BaSrBi4S12 (C2/m); DFT (PBEsol); ΔE_mix vs. P3̄1m BaBi₂S₆ and P3̄1m SrBi₂S₆ 2.490 meV atom⁻¹